Calculated properties

PBE+D3(BJ) run on CoS in No. 129 finished: c-axis unscreened plasma energy = 1.653 eV, ⟨ρλ⟩ (orientational average) = 11.01 10⁻¹⁶ Ω m², in-plane ρ0 × λ (⊥ c) = 7.802 10⁻¹⁶ Ω m², ρ × λ parallel to the c axis = 62.32 10⁻¹⁶ Ω m²